First-principles data

compound	system	functional	remark	result
amorphous mixed oxide of indium, gallium and zinc in the atomic proportions 5:1:6	O atom (bonded to 3 In and 1 Zn; 2.83 Å from the defect) at interstitial H (charge +1; as a hydroxyl; nearest metals Zn at 2.4 Å, In at 2.5 Å, In at 2.6 Å, In at 2.7 Å and In at 3.0 Å)	LAK on r²SCAN geometries	such values missed their lab check; a learned potential made the glass; the structure isn't a minimum in HSE06	electric quadrupole coupling constant C_Q of the O-17 nucleus -1.59 MHz
amorphous mixed oxide of indium, gallium and zinc in the atomic proportions 3:2:1	O atom (bonded to 1 Ga and 3 Zn; 3.35 Å from the defect) at an O vacancy (charge +2; the missing O was bonded to 1 In and 2 Ga; nearest metals Ga at 1.7 Å, In at 2.4 Å, Ga at 2.9 Å, Ga at 3.0 Å and In at 3.4 Å)	HSE06 on r²SCAN geometries	such values missed their lab check; a learned potential made the glass; includes a lasting rearrangement of the glass	electric quadrupole coupling constant C_Q of the O-17 nucleus 3.89 MHz
amorphous mixed oxide of indium, gallium and zinc in the atomic proportions 1:1:2	O atom (bonded to 2 In and 2 Zn; 3.87 Å from the defect) at an O vacancy holding two H (charge +2; as one H on metal and a hydroxyl; the missing O was bonded to 2 In and 2 Zn; nearest metals Zn at 1.9 Å, In at 2.2 Å, In at 2.5 Å, Zn at 2.6 Å and Ga at 3.3 Å)	HSE06 on r²SCAN geometries	such values missed their lab check; a learned potential made the glass	electric quadrupole coupling constant C_Q of the O-17 nucleus -2.22 MHz
amorphous GaZnO_x (Ga/Zn = 1/2)	O atom (bonded to 2 Ga and 2 Zn; 3.64 Å from the defect) at an O vacancy (charge 0; the missing O was bonded to 1 Ga and 3 Zn; nearest metals Ga at 1.4 Å, Zn at 1.6 Å, Zn at 2.2 Å, Zn at 2.3 Å and Zn at 3.2 Å)	HSE06 on r²SCAN geometries	such values missed their lab check; a learned potential made the glass	electric quadrupole coupling constant C_Q of the O-17 nucleus 1.92 MHz
amorphous mixed oxide of indium, gallium and zinc in the atomic proportions 1:2:1	O atom (bonded to 1 In and 2 Ga at 1.82 to 2.32 Å), quenched, defect-free, sample ID 7	LAK on r²SCAN geometries	such values missed their lab check; a learned potential made the glass	electric quadrupole coupling constant C_Q of the O-17 nucleus 5.30 MHz
amorphous InZnO_x (In/Zn = 1/1)	O atom (bonded to 2 In and 2 Zn at 2.01 to 2.28 Å), quenched, defect-free, sample ID 6	r²SCAN with semicore states	such values missed their lab check; a learned potential made the glass	electric quadrupole coupling constant C_Q of the O-17 nucleus 1.61 MHz
amorphous In-Zn oxide (In:Zn = 1:2)	O atom (bonded to 2 In and 1 Zn at 1.97 to 2.07 Å), defect-free, quenched sample 3	r²SCAN with semicore states	such values missed their lab check; a learned potential made the glass	electric quadrupole coupling constant C_Q of the O-17 nucleus 1.84 MHz
amorphous mixed oxide of indium, gallium and zinc in the atomic proportions 10:1:1	O atom (bonded to 2 In, 1 Ga and 1 Zn; to 3 In and 1 Ga without the defect; 2.03 Å from the defect) at an O vacancy holding two H (charge 0; as two H on metals; the missing O was bonded to 2 Ga and 1 Zn; nearest metals Ga at 1.6 Å, Ga at 2.1 Å, Zn at 2.1 Å, Ga at 3.2 Å and In at 3.5 Å)	r2SCAN meta-GGA	such values missed their lab check; a learned potential made the glass; includes a lasting rearrangement of the glass	electric quadrupole coupling constant C_Q of the O-17 nucleus -2.37 MHz; η$_{Q}$ 0.89